DFT results

With r²SCAN+rVV10, we obtain for Cs3BiTe4 (space group P1) an E_f of -0.8 eV atom⁻¹.